Crystal  System  Method  Remark  Potential energy (relative to the slab at rest and the projectile far away) [eV]
initially bare monoclinic HfO2(-111), after adding 10.7 HF per nm²  one impact of a neutral 50 eV Ar atom, incidence along the surface normal, lateral distance 1.26 Å to the H atom 0.3 Å below the top and 1.79 Å to the F atom 0.2 Å below the top, slab temperature 0 K, at peak projectile force  RPBE on r²SCAN geometries  not checked against measurements; one trajectory, not a mean  16.59